Calculated properties

## Mg₃P₂ in Pn3̄m, under biaxial strain of +1.5% in the (111) plane, other dimensions fixed
SevenNet-0 (machine-learned potential) results
remark: without LO-TO splitting
highest zone-center phonon frequency: 314 cm-1

## NaYAsBr in R3m, +1% isotropic strain within the (0001) plane
PET-OMAD-S (machine-learned potential) results
remark: without LO-TO splitting
highest zone-center phonon frequency: 199 cm-1

## TaVO5 in Pmn21, +1.6% biaxial strain in the (010) plane, other dimensions held
GGA-PBE results
remark: without LO-TO splitting
highest zone-center phonon frequency: 929 cm-1

## NaYVO₄ in I4mm
PET-OMat-S (machine-learned potential) results
remark: without LO-TO splitting
highest zone-center phonon frequency: 676 cm-1

## Na₂ZnNbO₄ in P6̄m2
SevenNet-l3i5 (machine-learned potential) results
remark: without LO-TO splitting
highest zone-center phonon frequency: 737 cm-1

## chalcopyrite CuGaSe₂ in I4̄2d, +0.5% isotropic strain within the (001) plane
MACE-MPA-0+D3(BJ) (machine-learned potential) results
remark: without LO-TO splitting
highest zone-center phonon frequency: 238 cm-1
experimental value: unstrained CuGaSe2 (chalcopyrite, I-42d): highest zone-centre phonon = 273 cm⁻¹ (single crystal, E mode, Raman)

## WPI, sheet, -3% biaxial strain in its plane
r²SCAN results
remark: without LO-TO splitting
highest zone-center phonon frequency: 301 cm-1

## γ-MoC in P-6m2
GGA-PBE results
remark: without LO-TO splitting
highest zone-center phonon frequency: 591 cm-1

## MoTe₂, 2D form, -0.5% in-plane biaxial strain
GGA-PBEsol results
remark: without LO-TO splitting
highest zone-center phonon frequency: 297 cm-1

## ordered MgSn₀.₅Ge₀.₅O₃ in R3
GGA-PBEsol results
remark: without LO-TO splitting
highest zone-center phonon frequency: 650 cm-1

## CdCuO₂ in P4/mmm
GGA-PBEsol results
remark: without LO-TO splitting
highest zone-center phonon frequency: 499 cm-1

## Al₅GaN₆ in P4/mmm
LDA results
remark: without LO-TO splitting
highest zone-center phonon frequency: 831 cm-1